DFT results

We ran PBE+D3(BJ) on MoSeTe (R3m, rhombohedral) and found that its hole mass (harmonic mean over directions) is 1.054 m_e, its shear modulus (Hill average) is 39.36 GPa, its Young's modulus (Hill average) is 94.59 GPa, its elastic constant C11 is 159.2 GPa and its elastic constant C12 is 36.09 GPa. We ran DFT (r2SCAN) on SnSi3CGe3 (Pmm2, orthorhombic) (-3.6% biaxial strain in the (001) plane) (remark: doubtful) and found that its energy relative to the unstrained cell is 28.29 meV/atom. When Nb2SSe3 (P3m1, trigonal) is calculated with PBE+D3(BJ), the volume is 20.6 Å³/atom. We ran PBEsol+D3(BJ) on Ga2AsBi (P-4m2, tetragonal) (remark: doubtful) and found that its mean Fermi velocity is 9.195 10⁵ m/s. We ran DFT (PBE) on HfSi3C2Ge2 (P3m1, trigonal) (at 12 GPa) and found that its density of states within about 0.2 eV of the Fermi level is 0.414 states/eV per atom. When Fe7Co4Ni3 (P4/mmm) (-2.25% uniaxial strain along [001]) is calculated with WC, the density of states within about 0.4 eV of the Fermi level is 0.981 states/eV per atom, the spin polarisation near the Fermi level is -67.40 % and the largest spin moment on one atom is 2.725 μB. We ran LDA (VWN) on RuNiAl2 (P4/mmm) and found that its density of states within about 0.2 eV of the Fermi level is 0.347 states/eV per atom and its mean Fermi velocity is 5.395 10⁵ m/s. We ran r²SCAN+rVV10 on Sn2S3Se (Cm, monoclinic) (remark: doubtful: it includes the strain energy of another functional's geometry) and found that its energy relative to the P21/m order is 1.444 meV/atom. We ran DFT (PBE) on HfSnO4 (Cmmm, orthorhombic) (at 2.5 GPa) and found that its volume is 12.5 Å³/atom. When Ti2Ru3Al3 (P-4m2, tetragonal) (-1.6% biaxial strain in the (100) plane) is calculated with DFT (PBE), the lattice constant c is 8.025 Å, the density is 6.872 g/cm³, the mean distance to the nearest neighbour is 2.651 Å, the shortest distance from Ti to its first shell of neighbours is 2.609 Å, the longest distance from Ti to its first shell of neighbours is 2.939 Å and the strain normal to the (100) plane is 2.341 %. When Cs2PdBr3Cl (Amm2, orthorhombic) is calculated with optB88-vdW, the lowest optical phonon at the zone centre (negative if imaginary) is 53.95 cm⁻¹. When PbSiCSn (R3m, rhombohedral) (at 3 GPa) is calculated with rev-vdW-DF2, the density of states within about 0.2 eV of the Fermi level is 0.305 states/eV per atom.